DFT results

adsorbed TiBr4 on TMS-capped α-cristobalite SiO2(101), 2.4 O-TMS/nm² and 2.4 OH/nm², coverage 0.61 × 10¹⁴ cm⁻², molecular state
functional: ωB97M-V//r2SCAN+rVV10
remark: not checked against measurements; distant slab atoms move, so it may depend on the cell's size; one of several forms of this termination
binding energy to the surface (negative if bound): -0.73 eV

AlH2Cl surface species on an Al3Ti(110) slab with aluminum termination
functional: rev-vdW-DF2
remark: this method missed its lab check
ΔE_ads (negative for stable adsorption): -1.89 eV
formation energy, ΔE_form, using solid Al, HCl gas and H2 gas as references: -2.07 eV

AlMe2(OiPr) adsorbed on Ge(100)-(2×1), with one H on each dimer atom, coverage 0.78 × 10¹⁴ cm⁻², molecular state
functional: rev-vdW-DF2//r2SCAN+rVV10
remark: not checked against measurements; counts from the monomer, though the vapour can be largely dimers; at best metastable, as a reacted form is lower in r2SCAN+rVV10
binding energy to the surface (negative if bound): -0.54 eV

HBr adsorbed on the (131) surface of C54-phase TiSi2 with mixed Si/Ti termination (lattice parameters a < b < c)
functional: rev-vdW-DF2
remark: this method missed its lab check; some starts fell apart, so it may be short-lived
ΔE_ads (negative for stable adsorption): -0.23 eV